Simulation summary

Task: estimate the GGA-PBEsol result for a (100)-oriented surface of ordered Cd0.2Zn0.8S0.6Se0.4 (I-4m2, tetragonal) (film thickness 3.9 Å).
Answer: surface energy 0.4 J/m²

Task: estimate the HSE result for a (110)-oriented surface of Al4CuCo3 (P2/m, monoclinic) (film thickness 4.6 Å) (remark: doubtful: it includes the strain energy of another functional's geometry).
Answer: surface energy 1.4 J/m²

Task: estimate the HSE result for the (010) surface of CsK2CdF5 (Immm) (9.6 Å film).
Answer: surface energy 0.5 J/m²

Task: estimate the PET-MAD-S 1.6 (machine-learned potential) result for a (010)-oriented surface of Sn2SrCs2Se4 (C2/m, monoclinic) (film thickness 6.3 Å) (remark: doubtful: the cells may differ in a second way, such as a distortion that only some of them made, so their differences needn't come from the stated change).
Answer: surface energy 0.4 J/m²

Task: estimate the HSE result for a (100)-oriented surface of BiSnAg2Au2 (I4mm, tetragonal) (film thickness 4.1 Å) (remark: doubtful: it includes the strain energy of another functional's geometry).
Answer: surface energy 0.6 J/m²

Q: What does BEEF-vdW give for a (10-10)-oriented surface of Al3Cu2NiZr3 (P-62m, hexagonal) (film thickness 11.2 Å) (remark: doubtful: it includes the strain energy of another functional's geometry)?
A: The surface energy is 2.0 J/m².

Task: estimate the rSCAN result for the (110) surface of CsBaIrH6 (F-43m) (5.8 Å film) (remark: doubtful: it includes the strain energy of another functional's geometry).
Answer: surface energy 0.2 J/m²

Q: What does optB88-vdW give for a (110)-oriented surface of AuPt2 (I4/mmm, tetragonal) (film thickness 9.9 Å) (remark: doubtful: it includes the strain energy of another functional's geometry)?
A: The surface energy is 1.8 J/m².

Q: What does GGA-PBEsol give for a (11-20)-oriented surface of Bi2AuTe (R-3m, rhombohedral) (film thickness 8.3 Å)?
A: The surface energy is 0.6 J/m².

Task: estimate the r2SCAN+SOC result for the (100) surface of SrMg2In6 (Immm) (8.9 Å film) (remark: doubtful: it includes the strain energy of another functional's geometry).
Answer: surface energy 0.7 J/m²

Q: What does GGA-PBEsol give for a (110)-oriented surface of Sc3BC3 (P4/mmm, tetragonal) (film thickness 7.0 Å)?
A: The surface energy is 1.3 J/m².

Q: What does rev-vdW-DF2 give for the (101) surface of CaAgF4 (I41/a) (9.9 Å film) (remark: doubtful: it includes the strain energy of another functional's geometry)?
A: The surface energy is 0.3 J/m².

Task: estimate the HSE result for a (100)-oriented surface of Cu3Au (I4/mmm, tetragonal) (film thickness 5.6 Å) (remark: doubtful: it includes the strain energy of another functional's geometry).
Answer: surface energy 1.3 J/m²

Q: What does GGA-PBEsol give for the (11-20) surface of Fe3CoNi3 (R3m) (3.7 Å film)?
A: The surface energy is 2.7 J/m².

Task: estimate the HSE result for the (100) surface of Hf2Ta3Si4 (P21/c) (12.8 Å film) (remark: doubtful: it includes the strain energy of another functional's geometry).
Answer: surface energy 2.1 J/m²

Task: estimate the GGA-PBEsol result for the (010) surface of La2CoPtGe4 (Amm2) (4.3 Å film).
Answer: surface energy 1.3 J/m²

Task: estimate the HISS result for the (110) surface of TaMn (Pm-3m) (8.6 Å film) (remark: doubtful: it includes the strain energy of another functional's geometry).
Answer: surface energy 2.3 J/m²

Task: estimate the DFT-LDA result for the (110) surface of Hf2TaNi (P4/mmm) (8.8 Å film) (remark: doubtful: it includes the strain energy of another functional's geometry).
Answer: surface energy 2.4 J/m²

Task: estimate the PBEsol+D3(BJ) result for a (0001)-oriented surface of alpha-quartz SiO2 (film thickness 5.5 Å) (remark: doubtful: it includes the strain energy of another functional's geometry).
Answer: surface energy 2.5 J/m²
Measurements on SiO2 (quartz, P3121) find a mean surface energy of 0.78 J/m² (powder).

Q: What does HSE give for a (101)-oriented surface of In3HfSc2 (P4/mmm, tetragonal) (film thickness 12.2 Å) (remark: doubtful: it includes the strain energy of another functional's geometry)?
A: The surface energy is 1.3 J/m².

Task: estimate the HSE12s result for a (101)-oriented surface of CaBaSb (P4/nmm, tetragonal) (film thickness 12.9 Å) (remark: doubtful: it includes the strain energy of another functional's geometry).
Answer: surface energy 0.4 J/m²

Q: What does GGA-PBEsol give for a (101)-oriented surface of PtRh4Ti5 (P4/mmm, tetragonal) (film thickness 8.6 Å)?
A: The surface energy is 2.5 J/m².

Q: What does TM give for the (100) surface of stannite Cu2CdSiTe4 (I-42m) (15.2 Å film) (remark: doubtful: it includes the strain energy of another functional's geometry)?
A: The surface energy is 0.6 J/m².

Q: What does HISS give for a (10-10)-oriented surface of Al3ZnSc2 (P6_3/mmc, hexagonal) (film thickness 4.6 Å) (remark: doubtful: it includes the strain energy of another functional's geometry)?
A: The surface energy is 1.4 J/m².